Computed values

4H-silicon carbide, Mg replacing C, 4H polytype, quasi-cubic (k) C site, neutral, Mg relaxed off the site, like an interstitial beside a vacancy by r2SCAN meta-GGA => Mg self-force constant along the softest principal axis 15.4 eV/Å², Mg self-force constant in the principal direction of intermediate stiffness 22.2 eV/Å², maximum principal value of the onsite force-constant tensor Φii of the magnesium atom 22.2 eV/Å²
zinc-blende InP [F-43m], interstitial Mg, charge +2 by r2SCAN meta-GGA => on-site IFC of Mg (isotropic) 6.3 eV/Å²